Within r2SCAN, Sr6CN2Se (P4/mmm) is found to have a volume of 25.2 Å³ per atom.

B4AlSbAs4 (Cm) (+3% shear strain between [010] and [001]) was studied in CHGNet 0.3.0 (machine-learned potential), where its energy relative to the unstrained cell equals 1.857 meV/atom and its shear stress equals 1.120 GPa.

Within LDA, WSTe (R3m) is found to have a calculated smallest direct gap of 1.364 eV.

SrPbGe2O6 (P4/mmm) (+2.25% strain applied along the [001] axis) was studied in PBEsol, where its density of states within about 0.2 eV of the Fermi level equals 0.014 states/eV per atom, its energy relative to the unstrained cell equals 3.687 meV/atom and its uniaxial stress, positive in tension equals 4.735 GPa.

Within WC, NiMo (P-6m2) is found to have a density of states within about 0.2 eV of the Fermi level of 0.971 states/eV per atom and a mean Fermi velocity of 4.391 10⁵ m/s.

Sr3HfSn2O9 (P4/mmm) (on the lattice of Sr3HfTi2O9) was studied in PBEsol, where its mean electron mass equals 0.31 electron masses.

ordered Mg0.25Cd0.25Zn0.5O (R3m) (under biaxial strain of +2.25% in the (11-20) plane, other dimensions fixed) was studied in MACE-MPA-0+D3(BJ) (machine-learned potential), where its energy relative to the unstrained cell equals 10.73 meV/atom and its mean in-plane stress, positive in tension equals 5.571 GPa.

Ta3SeI7 (P63mc) (at a pressure of 8 GPa) was studied in PBE0@PBE, where its calculated band gap equals 1.79 eV.

Sc2GaAlO6 (P-6m2) was studied in PBE, where its hole mass (harmonic mean over directions) equals 1.161 m_e.

Within PBEsol, CdGeAs4C2 (P-6m2) is found to have a volume of 16.4 Å³ per atom.

Within HSE06, Hf3SiO8 (Cmmm) (ordered Pmmm structure) is found to have a calculated band gap of 4.43 eV.

ordered Mg0.2Cd0.6Zn0.2Te (Cm) (biaxial ε∥ = +2%, (001) plane) was studied in PBEsol, where its volume equals 33.2 Å³ per atom.

Within HSE06@PBE, Tl3ZnCl5 (I4/mcm) is found to have a calculated smallest direct gap of 3.959 eV.

low cristobalite (SiO2) (under biaxial strain of +3.6% in the (001) plane, other dimensions fixed) was studied in HSEsol, where its calculated band gap equals 7.20 eV. As measured, unstrained SiO2 (amorphous, fused silica) has a band gap of 9.0 eV (298 K).

vacancy-ordered double perovskite Rb2SnBr6 (lattice parameters set to Rb2SnCl6 values) was studied in PBE, where its mean distance to the nearest neighbour equals 2.856 Å and its mean distance from the Br site to its first shell of neighbours equals 2.619 Å.

Cd4Mg2S3Se3 (P-3m1) was studied in PBE, where its energy of formation equals -0.77 eV per atom.